Relaxed structures from a DFT study of Y on Zn's site in Zn4SeS3 (P-43m)

They can include metastable forms and reference structures, such as a clean host or a free molecule. Learned potentials proposed many of the starting structures, and made any amorphous part.

A periodic cell (S36Se12YZn47, charge -1), relaxed in r2SCAN:
96
Lattice="5.4591 10.9182 5.4591 5.4591 5.4591 -10.9182 -5.4591 10.9182 -5.4591" pbc="T T T"
S 2.732 10.923 -13.64
Zn 1.86 20.036 -12.725
Zn 3.718 18.171 -12.646
Zn 4.075 12.308 -12.299
Zn 4.083 23.32 -12.281
Zn 1.366 14.871 -12.24
Se 5.33 16.485 -11.041
Se 5.473 10.9 -10.9
S 2.754 13.611 -10.883
Se 0.004 16.384 -10.917
Se 5.458 21.845 -10.91
S 2.726 19.128 -10.701
Zn 4.091 15.05 -9.559
Zn 6.779 17.725 -9.59
Zn 3.95 9.582 -9.54
Zn 1.411 12.312 -9.512
Zn 6.842 12.385 -9.519
Zn -1.405 14.979 -9.529
Zn 6.856 23.232 -9.515
Zn 1.382 17.763 -9.437
Zn 4.073 20.478 -9.44
S 2.695 10.949 -8.159
S 0.04 13.672 -8.234
S 5.419 13.672 -8.2
S 2.714 16.346 -8.158
S 8.137 16.367 -8.23
S 5.476 19.099 -8.179
S 2.696 21.868 -8.168
S 5.429 24.546 -8.181
S 5.178 8.285 -8.08
Zn -1.307 12.278 -6.981
Zn 1.389 9.515 -6.863
Zn 6.839 14.963 -6.874
Zn 4.04 17.777 -6.883
Zn 9.445 17.769 -6.911
Zn 1.382 20.424 -6.876
Zn 6.841 20.435 -6.871
Zn 3.945 6.826 -6.778
Zn 4.133 12.268 -6.81
Zn 1.371 14.997 -6.796
Zn 4.022 23.231 -6.847
S -2.6 13.755 -5.741
Se 5.565 10.796 -5.576
Se -0.003 10.921 -5.454
S 2.753 13.627 -5.487
Se 10.822 16.303 -5.539
Se 5.438 16.37 -5.472
S 2.704 19.088 -5.473
S 8.161 19.103 -5.476
Se 5.452 21.84 -5.458
S 2.688 8.213 -5.421
S 8.149 13.657 -5.431
Se -0.101 16.276 -5.376
Zn 1.405 6.856 -4.054
Zn -1.32 9.401 -4.093
Zn 4.131 9.559 -4.105
Zn 1.475 12.294 -4.071
Zn 6.778 12.251 -4.122
Zn 4.036 14.963 -4.07
Zn 1.337 17.722 -4.122
Zn 6.831 17.765 -4.079
Zn 4.044 20.411 -4.093
Zn 9.467 14.954 -4.034
Y -3.926 12.447 -3.944
Zn -1.638 14.737 -3.756
S 2.751 5.49 -2.761
S 2.733 16.398 -2.754
S 0.016 19.117 -2.76
S 2.729 21.825 -2.764
S 0.036 8.147 -2.701
S 5.417 8.173 -2.697
S 2.755 10.885 -2.738
S 5.438 13.631 -2.747
S 0.188 13.655 -2.731
S 8.144 16.366 -2.72
S 5.457 19.112 -2.742
S -2.624 10.636 -2.631
Zn 1.37 4.125 -1.504
Zn 1.352 9.592 -1.364
Zn 4.031 12.316 -1.416
Zn 1.458 15.005 -1.375
Zn 6.815 14.951 -1.409
Zn 4.058 17.767 -1.433
Zn 1.408 20.418 -1.439
Zn 4.073 6.831 -1.328
S 2.702 8.218 -0.023
Se 5.439 10.914 -0.012
S 2.729 13.635 0.02
S 8.166 13.654 0.01
Se 5.449 16.381 -0.001
S 2.729 19.088 -0.027
Zn 4.037 9.509 1.388
Zn 6.828 12.309 1.385
Zn 4.037 14.975 1.387
S 2.748 5.657 2.742
S 5.428 13.643 2.719

A periodic cell (S18Se6YZn23, charge +1), relaxed in HSE06:
48
Lattice="-5.4591 -5.4591 5.4591 -5.4591 5.4591 5.4591 -5.4591 0 -10.9182" pbc="T T T"
Zn -6.933 1.379 -6.812
S -8.056 -2.571 -5.617
Se -5.425 0.031 -5.495
S -8.211 2.734 -5.438
Zn -9.52 1.382 -4.064
Y -9.461 -4.019 -4.018
Zn -6.782 -1.321 -4.046
S -2.737 -0.021 -2.75
S -10.894 2.737 -2.759
S -5.47 -2.725 -2.726
S -8.191 -0.004 -2.733
S -5.423 2.683 -2.721
S -11.064 -2.583 -2.604
Zn -12.255 1.384 -1.468
Zn -4.059 -1.398 -1.398
Zn -6.85 1.385 -1.394
Zn -6.782 -4.046 -1.321
Zn -9.505 -1.325 -1.328
Zn -9.526 3.967 -1.325
S -8.185 -2.723 -0.01
Se -10.941 0.032 0.039
Se -5.458 -0.014 -0.008
S -8.175 2.68 0.035
Zn -9.49 -4.066 1.39
Zn -12.243 -1.489 1.39
Zn -6.867 -1.381 1.393
Zn -9.514 1.394 1.441
Zn -4.075 1.407 1.359
Zn -6.856 4.043 1.405
S -5.476 -2.72 2.718
S -8.19 -0.01 2.739
S -2.726 0.03 2.684
S -5.461 2.699 2.716
S -13.503 -0.159 2.875
Zn -6.915 -4.032 3.999
Zn -4.099 -1.326 3.971
Zn -4.047 4.006 4.007
Zn -9.521 -1.4 4.052
Zn -6.863 1.392 4.058
S -8.19 -2.727 5.446
S -8.208 2.707 5.449
Se -5.562 5.365 5.352
Se -10.893 -0.028 5.491
Se -5.461 -0.004 5.458
Zn -6.941 -1.33 6.822
Zn -9.539 1.412 6.861
Zn -6.911 4.009 6.867
S -8.218 0.03 8.203

A periodic cell (S18Se6YZn23, net moment 1 μB), relaxed in HSE06:
48
Lattice="-5.4591 -5.4591 5.4591 -5.4591 5.4591 5.4591 -5.4591 0 -10.9182" pbc="T T T"
Zn -6.943 1.341 -6.805
S -8.027 -2.582 -5.698
Se -5.451 -0.007 -5.456
S -8.226 2.724 -5.466
Zn -9.517 1.405 -4.061
Zn -6.854 -1.412 -3.989
Y -9.291 -3.868 -3.846
S -10.913 2.721 -2.758
S -8.178 0.05 -2.733
S -2.706 -0.019 -2.723
S -5.409 2.682 -2.72
S -11.173 -2.591 -2.61
Zn -6.953 -3.941 -1.479
Zn -9.421 -1.472 -1.453
Zn -12.249 1.327 -1.48
Zn -4.026 -1.399 -1.385
Zn -6.851 1.418 -1.392
Zn -9.551 3.939 -1.312
Se -10.882 -0.037 -0.024
Se -5.465 -0.016 -0.007
Se -0.02 -0.004 -0.01
S -8.188 -2.719 0.09
S -8.169 2.682 0.058
Zn -12.222 -1.518 1.343
Zn -9.493 -4.1 1.418
Zn -6.862 -1.375 1.434
Zn -9.513 1.357 1.415
Zn -4.086 1.418 1.361
Zn -6.836 4.079 1.38
S -5.473 -2.729 2.729
S -2.746 0.025 2.673
S -10.849 2.737 2.727
S -5.463 2.728 2.718
S -8.183 0.004 2.762
S -13.501 -0.293 2.86
Zn -4.099 -1.339 3.968
Zn -4.079 4.054 4.043
Zn -6.877 -4.051 4.05
Zn -9.558 -1.366 4.061
Zn -6.855 1.413 4.064
S -8.225 -2.72 5.425
Se -10.973 0.052 5.411
Se -5.461 -0.006 5.461
S -8.184 2.72 5.474
Zn -6.979 -1.334 6.805
Zn -9.573 1.409 6.825
Zn -6.87 4.051 6.858
S -8.255 0.032 8.174

A periodic cell (S18Se6YZn23, charge -1), relaxed in HSE06:
48
Lattice="-5.4591 -5.4591 5.4591 -5.4591 5.4591 5.4591 -5.4591 0 -10.9182" pbc="T T T"
Zn -6.889 -1.431 -9.486
Zn -6.899 1.334 -6.796
S -8.009 -2.616 -5.705
S -8.203 2.737 -5.488
Se -5.492 -0.055 -5.41
Se -10.909 0.005 -5.443
Zn -9.507 1.45 -4.065
Zn -4.067 1.338 -4.032
Y -9.321 -3.966 -3.933
Zn -6.951 -1.523 -3.866
S -11.169 -2.644 -2.667
S -2.712 -0.026 -2.714
S -8.15 0.16 -2.731
S -10.916 2.726 -2.739
Zn -8.998 -1.871 -1.845
Zn -7.198 -3.703 -1.712
Zn -4.006 -1.411 -1.367
Zn -12.188 1.27 -1.439
Zn -6.83 1.469 -1.367
Zn -9.547 3.96 -1.289
Se -10.772 -0.138 -0.126
Se -5.461 -0.023 0
S -8.165 2.695 0.079
S -8.172 -2.711 0.238
Zn -12.16 -1.48 1.297
Zn -9.532 1.292 1.357
Zn -4.079 1.413 1.36
Zn -6.816 4.117 1.359
Zn -6.841 -1.361 1.494
S -2.745 0.027 2.689
S -10.757 2.719 2.722
S -5.461 2.73 2.705
S -10.857 -2.753 2.752
S -5.444 -2.733 2.762
S -13.504 -0.328 2.827
S -8.176 0.024 2.791
Zn -6.907 -4.033 4.035
Zn -4.075 -1.342 4.001
Zn -4.057 4.043 4.017
Zn -9.592 -1.315 4.09
Zn -6.849 1.427 4.074
S -8.238 -2.705 5.422
Se -11.052 0.117 5.351
Se -5.546 5.392 5.396
S -8.189 2.7 5.504
Zn -6.968 -1.347 6.815
Zn -9.616 1.362 6.807
S -8.243 0.036 8.168

A periodic cell (S18Se6YZn23, net moment 1 μB), relaxed in HSE06:
48
Lattice="-5.4591 -5.4591 5.4591 -5.4591 5.4591 5.4591 -5.4591 0 -10.9182" pbc="T T T"
Zn -6.92 1.346 -6.831
S -8.021 -2.561 -5.678
Se -5.411 0.007 -5.485
S -8.224 2.696 -5.482
Zn -9.513 1.377 -4.063
Zn -6.789 -1.371 -4.022
Y -9.281 -3.883 -3.85
S -10.921 2.689 -2.76
S -8.175 0.011 -2.733
S -2.687 -0.016 -2.715
S -5.409 2.658 -2.711
S -11.137 -2.567 -2.612
Zn -7.039 -3.874 -1.562
Zn -12.283 1.326 -1.483
Zn -9.458 -1.414 -1.377
Zn -4.014 -1.39 -1.376
Zn -6.848 1.387 -1.386
Zn -9.545 3.9 -1.324
Se -10.922 -0.014 0.01
Se -5.454 -0.022 0.008
S -8.193 -2.69 0.103
S -8.165 2.659 0.058
Zn -12.232 -1.56 1.348
Zn -9.468 -4.097 1.427
Zn -9.511 1.363 1.438
Zn -4.08 1.423 1.367
Zn -6.831 4.091 1.354
Zn -6.852 -1.371 1.456
S -5.464 -2.732 2.739
S -2.729 0.024 2.666
S -5.472 2.733 2.706
S -10.835 2.765 2.725
S -13.521 -0.337 2.839
S -8.189 0 2.776
Zn -4.088 -1.331 3.967
Zn -4.082 4.041 4.039
Zn -6.868 -4.044 4.067
Zn -9.582 -1.36 4.074
Zn -6.859 1.421 4.06
S -8.226 -2.712 5.433
Se -5.465 -0.004 5.447
Se -11.018 0.085 5.367
S -8.188 2.713 5.477
Se -5.472 5.441 5.46
Zn -6.972 -1.326 6.805
Zn -9.601 1.393 6.803
Zn -6.867 4.031 6.857
S -8.272 0.025 8.167

A periodic cell (S18Se6YZn23, charge -3), relaxed in HSE06:
48
Lattice="-5.4591 -5.4591 5.4591 -5.4591 5.4591 5.4591 -5.4591 0 -10.9182" pbc="T T T"
Zn -6.913 1.381 -6.936
S -7.947 -2.363 -5.604
Se -5.308 0.101 -5.595
S -8.182 2.624 -5.469
Y -9.232 -4.078 -4.079
Zn -6.683 -1.195 -4.059
Zn -9.565 1.44 -4.01
Zn -12.383 3.894 -3.942
S -11.171 -2.66 -2.839
S -8.129 0.079 -2.758
S -2.715 -0.077 -2.742
S -5.398 2.639 -2.696
S -11.02 2.579 -2.638
Zn -9.059 -1.948 -1.876
Zn -7.308 -3.699 -1.796
Zn -4.043 -1.43 -1.391
Zn -6.859 1.406 -1.362
Zn -9.557 3.863 -1.421
Zn -12.663 0.937 -0.878
Zn -14.406 -0.737 -0.761
Se -10.635 -0.224 -0.159
Se -0.26 -0.127 0.015
Se -5.464 -0.039 0.021
S -8.182 2.675 0.051
S -8.079 -2.68 0.287
Zn -12.12 -1.537 1.234
Zn -9.533 1.279 1.348
Zn -9.43 -4.07 1.438
Zn -4.149 1.476 1.399
Zn -6.772 4.048 1.351
Zn -6.813 -1.344 1.584
S -2.786 0.019 2.644
S -10.822 2.76 2.638
S -5.433 2.808 2.743
S -5.422 -2.76 2.82
S -13.463 -0.439 2.789
S -8.195 0.042 2.824
Zn -6.93 -4.084 4.038
Zn -4.072 -1.297 4.038
Zn -6.824 1.513 4.018
Zn -9.639 -1.32 4.08
Se -11.135 0.123 5.288
S -8.297 -2.739 5.36
Se -5.487 0.048 5.438
S -8.248 2.687 5.473
Zn -7.013 -1.353 6.713
Zn -9.674 1.33 6.757
S -8.278 0.017 7.977

A periodic cell (S18Se6YZn23, charge -2, net moment 1 μB), relaxed in HSE06 with forces of up to 0.12 eV/Å left:
48
Lattice="-5.4591 -5.4591 5.4591 -5.4591 5.4591 5.4591 -5.4591 0 -10.9182" pbc="T T T"
Zn -6.854 1.307 -6.804
S -7.964 -2.665 -5.834
Se -10.871 -0.015 -5.454
S -8.19 2.722 -5.525
Se -5.545 -0.109 -5.363
Zn -4.09 1.31 -4.056
Zn -9.474 1.458 -4.075
Zn -12.314 4.056 -4.05
Y -9.242 -3.901 -3.913
Zn -7.204 -1.66 -3.749
S -10.89 2.742 -2.778
S -11.159 -2.654 -2.668
S -2.723 -0.026 -2.696
S -8.149 0.253 -2.665
Zn -9.028 -1.858 -1.852
Zn -7.251 -3.75 -1.652
Zn -12.165 1.246 -1.514
Zn -4.038 -1.417 -1.37
Zn -6.825 1.54 -1.336
Zn -9.556 4.008 -1.301
Se -10.767 -0.136 -0.134
Se -5.472 -0.004 0.011
S -8.187 2.729 0.11
S -8.193 -2.691 0.269
Zn -12.16 -1.5 1.278
Zn -9.569 1.318 1.369
Zn -4.072 1.421 1.359
Zn -6.826 4.121 1.387
Zn -6.858 -1.344 1.509
S -5.451 -2.725 2.748
S -2.735 0.034 2.664
S -5.458 2.729 2.716
S -10.833 -2.749 2.751
S -13.469 -0.37 2.807
S -8.181 0.052 2.801
S -10.792 2.707 2.752
Zn -6.887 -4.047 4.036
Zn -4.032 -1.372 3.981
Zn -9.59 -1.304 4.083
Zn -6.833 1.423 4.101
S -8.238 -2.709 5.4
Se -11.054 0.111 5.371
Se -5.497 5.428 5.399
S -8.183 2.72 5.505
Zn -6.936 -1.382 6.798
Zn -9.608 1.375 6.807
S -8.237 0.008 8.116
Zn -9.503 -1.402 9.474

A periodic cell (S18Se6YZn23, charge +1), relaxed in DD-RSH-CAM with forces of up to 0.14 eV/Å left:
48
Lattice="-5.4591 -5.4591 5.4591 -5.4591 5.4591 5.4591 -5.4591 0 -10.9182" pbc="T T T"
Zn -6.934 1.381 -6.813
S -8.061 -2.576 -5.611
Se -5.425 0.033 -5.497
S -8.212 2.737 -5.438
Zn -9.519 1.382 -4.064
Y -9.459 -4.017 -4.017
Zn -6.783 -1.321 -4.047
S -10.893 2.74 -2.76
S -5.471 -2.726 -2.728
S -8.191 -0.006 -2.733
S -2.737 -0.023 -2.749
S -5.423 2.683 -2.719
S -11.058 -2.587 -2.609
Zn -12.255 1.386 -1.468
Zn -4.06 -1.399 -1.399
Zn -6.851 1.384 -1.395
Zn -6.782 -4.046 -1.322
Zn -9.507 -1.325 -1.328
Zn -9.525 3.969 -1.325
S -8.186 -2.724 -0.011
Se -10.943 0.034 0.04
Se -5.459 -0.015 -0.009
S -8.174 2.679 0.035
Zn -9.489 -4.066 1.391
Zn -12.244 -1.488 1.391
Zn -6.867 -1.383 1.391
Zn -9.513 1.393 1.442
Zn -4.076 1.407 1.359
Zn -6.856 4.042 1.405
S -5.476 -2.721 2.718
S -8.189 -0.011 2.739
S -2.725 0.03 2.683
S -5.462 2.699 2.718
S -13.508 -0.153 2.87
Zn -6.915 -4.032 4
Zn -4.099 -1.328 3.972
Zn -4.048 4.008 4.008
Zn -9.52 -1.401 4.052
Zn -6.862 1.391 4.059
S -8.19 -2.727 5.447
S -8.207 2.707 5.447
Se -5.559 5.37 5.356
Se -10.894 -0.03 5.49
Se -5.46 -0.005 5.458
Zn -6.94 -1.33 6.824
Zn -9.539 1.412 6.86
Zn -6.911 4.01 6.866
S -8.219 0.031 8.205

A periodic cell (S18Se6YZn23, net moment 1 μB), relaxed in DD-RSH-CAM with forces of up to 0.14 eV/Å left:
48
Lattice="-5.4591 -5.4591 5.4591 -5.4591 5.4591 5.4591 -5.4591 0 -10.9182" pbc="T T T"
Zn -6.941 1.339 -6.805
S -8.031 -2.589 -5.69
Se -10.918 -0.008 -5.454
Se -5.454 -0.011 -5.454
S -8.226 2.727 -5.469
Zn -9.518 1.408 -4.062
Zn -6.856 -1.414 -3.984
Y -9.297 -3.871 -3.854
S -10.915 2.723 -2.758
S -2.704 -0.022 -2.72
S -8.179 0.054 -2.733
S -5.407 2.683 -2.719
S -11.164 -2.597 -2.615
Zn -6.954 -3.935 -1.479
Zn -9.416 -1.472 -1.453
Zn -12.249 1.324 -1.479
Zn -4.025 -1.4 -1.383
Zn -6.851 1.42 -1.391
Zn -9.55 3.941 -1.312
Se -10.88 -0.041 -0.028
Se -5.466 -0.017 -0.009
Se -0.019 -0.002 -0.008
S -8.19 -2.721 0.094
S -8.168 2.683 0.06
Zn -12.222 -1.518 1.343
Zn -9.494 -4.105 1.42
Zn -6.861 -1.375 1.434
Zn -1.411 -1.407 1.401
Zn -9.512 1.352 1.414
Zn -4.089 1.418 1.36
Zn -6.834 4.081 1.379
S -5.472 -2.731 2.73
S -2.747 0.027 2.671
S -10.844 2.736 2.727
S -5.464 2.73 2.719
S -8.181 0.003 2.764
S -13.506 -0.281 2.854
Zn -4.097 -1.34 3.97
Zn -4.078 4.056 4.042
Zn -6.878 -4.05 4.051
Zn -9.559 -1.364 4.061
Zn -6.852 1.412 4.066
S -8.226 -2.72 5.425
Se -10.978 0.056 5.405
S -8.18 2.72 5.476
Zn -6.979 -1.335 6.806
Zn -9.576 1.409 6.821
S -8.258 0.033 8.172

A periodic cell (S18Se6YZn23, charge -1), relaxed in DD-RSH-CAM with forces of up to 0.13 eV/Å left:
48
Lattice="-5.4591 -5.4591 5.4591 -5.4591 5.4591 5.4591 -5.4591 0 -10.9182" pbc="T T T"
Zn -6.909 1.325 -6.789
S -8.004 -2.644 -5.715
S -8.212 2.743 -5.496
Se -5.49 -0.056 -5.405
Se -10.899 0.004 -5.448
Zn -9.503 1.455 -4.066
Zn -4.065 1.331 -4.025
Y -9.328 -3.959 -3.926
Zn -6.959 -1.539 -3.86
S -11.188 -2.654 -2.672
S -2.712 -0.027 -2.703
S -8.142 0.164 -2.735
S -10.914 2.736 -2.75
Zn -9.042 -1.835 -1.803
Zn -7.181 -3.715 -1.692
Zn -12.183 1.26 -1.466
Zn -4.004 -1.419 -1.366
Zn -6.829 1.473 -1.369
Zn -9.544 3.956 -1.292
Se -10.773 -0.142 -0.131
Se -5.465 -0.027 -0.006
S -8.16 2.697 0.081
S -8.174 -2.716 0.244
Zn -12.158 -1.498 1.293
Zn -1.427 -1.419 1.427
Zn -9.519 1.284 1.354
Zn -4.082 1.413 1.352
Zn -6.822 4.123 1.362
Zn -6.835 -1.366 1.495
S -2.752 0.029 2.683
S -10.745 2.709 2.715
S -5.461 2.735 2.695
S -10.85 -2.754 2.755
S -5.445 -2.734 2.773
S -13.506 -0.332 2.812
S -8.162 0.022 2.791
Zn -6.905 -4.033 4.046
Zn -4.065 -1.349 4.003
Zn -4.072 4.053 4.021
Zn -9.589 -1.309 4.083
Zn -6.843 1.435 4.073
S -8.244 -2.698 5.42
Se -11.052 0.122 5.351
Se -5.527 5.42 5.42
S -8.183 2.7 5.507
Zn -6.972 -1.34 6.807
Zn -9.621 1.375 6.805
S -8.259 0.033 8.16

A periodic cell (S18Se6YZn23, charge -3), relaxed in DD-RSH-CAM with forces of up to 0.17 eV/Å left:
48
Lattice="-5.4591 -5.4591 5.4591 -5.4591 5.4591 5.4591 -5.4591 0 -10.9182" pbc="T T T"
Zn -6.912 1.369 -6.94
S -7.949 -2.358 -5.608
Se -5.304 0.103 -5.59
S -8.205 2.608 -5.487
Y -9.223 -4.086 -4.082
Zn -6.69 -1.204 -4.047
Zn -9.567 1.43 -3.999
Zn -12.383 3.888 -3.929
S -11.171 -2.679 -2.858
S -2.721 -0.069 -2.736
S -8.121 0.08 -2.748
S -5.402 2.653 -2.716
S -11.041 2.548 -2.612
Zn -7.295 -3.731 -1.769
Zn -9.082 -1.933 -1.834
Zn -4.048 -1.428 -1.391
Zn -6.852 1.421 -1.366
Zn -9.569 3.845 -1.4
Zn -12.637 0.952 -0.942
Zn -14.418 -0.753 -0.797
Se -10.621 -0.241 -0.166
Se -5.461 -0.028 0.025
Se -0.242 -0.113 0.053
S -8.167 2.676 0.066
S -8.059 -2.682 0.297
Zn -12.149 -1.534 1.2
Zn -9.522 1.269 1.343
Zn -9.429 -4.066 1.434
Zn -4.141 1.489 1.399
Zn -6.773 4.063 1.364
Zn -6.798 -1.341 1.594
S -2.791 0.017 2.637
S -10.817 2.75 2.634
S -5.42 -2.763 2.839
S -13.486 -0.468 2.786
S -8.172 0.057 2.828
S -5.406 2.836 2.752
Zn -4.072 -1.288 4.044
Zn -6.814 1.544 4.021
Zn -6.925 -4.096 4.056
Zn -9.64 -1.308 4.056
S -8.306 -2.731 5.343
Se -11.139 0.128 5.278
Se -5.495 0.052 5.435
S -8.254 2.696 5.48
Zn -7.016 -1.36 6.702
Zn -9.691 1.344 6.75
S -8.296 0.012 7.954

A periodic cell (S18Se6YZn23, net moment 1 μB), relaxed in DD-RSH-CAM:
48
Lattice="-5.4591 -5.4591 5.4591 -5.4591 5.4591 5.4591 -5.4591 0 -10.9182" pbc="T T T"
Zn -6.919 1.345 -6.834
S -8.022 -2.569 -5.671
Se -5.41 0.01 -5.487
S -8.224 2.698 -5.484
Zn -9.513 1.379 -4.063
Zn -6.787 -1.373 -4.019
Y -9.29 -3.882 -3.86
S -10.921 2.691 -2.758
S -8.177 0.011 -2.734
S -2.682 -0.022 -2.709
S -5.408 2.656 -2.711
S -11.13 -2.573 -2.62
Zn -7.037 -3.871 -1.557
Zn -12.285 1.322 -1.485
Zn -9.453 -1.421 -1.379
Zn -4.014 -1.392 -1.371
Zn -6.852 1.388 -1.388
Zn -9.543 3.904 -1.325
Se -10.922 -0.017 0.006
Se -5.457 -0.021 0.007
S -8.19 -2.691 0.112
S -8.165 2.659 0.061
Zn -12.231 -1.559 1.347
Zn -9.465 -4.103 1.431
Zn -9.512 1.355 1.437
Zn -4.083 1.424 1.366
Zn -6.831 4.092 1.351
Zn -6.847 -1.369 1.461
S -5.461 -2.736 2.742
S -2.731 0.025 2.663
S -5.472 2.738 2.706
S -10.83 2.762 2.727
S -13.527 -0.319 2.828
S -8.187 -0.001 2.781
Zn -4.085 -1.334 3.97
Zn -4.082 4.043 4.041
Zn -6.868 -4.043 4.069
Zn -9.589 -1.357 4.074
Zn -6.856 1.421 4.06
S -8.23 -2.71 5.43
Se -5.463 -0.005 5.448
Se -11.028 0.092 5.359
S -8.184 2.711 5.479
Se -5.47 5.446 5.465
Zn -6.973 -1.327 6.804
Zn -9.604 1.393 6.797
Zn -6.866 4.032 6.861
S -8.279 0.026 8.164

A periodic cell (S18Se6YZn23, charge -2, net moment 1 μB), relaxed in DD-RSH-CAM:
48
Lattice="-5.4591 -5.4591 5.4591 -5.4591 5.4591 5.4591 -5.4591 0 -10.9182" pbc="T T T"
Zn -6.851 -1.396 -9.513
Zn -6.864 1.297 -6.797
S -7.962 -2.697 -5.818
S -8.2 2.725 -5.533
Se -5.548 -0.116 -5.358
Se -10.866 -0.02 -5.449
Zn -4.088 1.301 -4.054
Zn -9.472 1.462 -4.073
Y -9.26 -3.9 -3.897
Zn -7.202 -1.659 -3.75
S -10.89 2.746 -2.778
S -11.18 -2.66 -2.668
S -2.721 -0.028 -2.691
S -8.141 0.258 -2.67
Zn -9.067 -1.822 -1.806
Zn -7.247 -3.76 -1.64
Zn -12.158 1.234 -1.527
Zn -4.037 -1.429 -1.377
Zn -6.819 1.546 -1.34
Zn -9.551 4.01 -1.307
Se -10.749 -0.154 -0.152
Se -5.471 -0.011 0.003
S -8.183 2.732 0.106
S -8.185 -2.696 0.281
Zn -12.157 -1.513 1.264
Zn -9.559 1.311 1.359
Zn -4.073 1.42 1.356
Zn -6.826 4.126 1.384
Zn -6.849 -1.343 1.515
S -10.827 -2.745 2.746
S -2.742 0.029 2.664
S -10.793 2.694 2.743
S -5.456 2.737 2.711
S -5.448 -2.723 2.758
S -13.468 -0.371 2.786
S -8.173 0.058 2.802
Zn -6.887 -4.044 4.041
Zn -4.019 -1.384 3.997
Zn -9.592 -1.294 4.076
Zn -6.823 1.428 4.102
S -8.246 -2.705 5.395
Se -11.061 0.124 5.363
Se -5.486 5.449 5.416
S -8.177 2.719 5.505
Zn -6.945 -1.379 6.793
Zn -9.614 1.388 6.802
S -8.248 0.014 8.107
Zn -9.511 -1.387 9.477
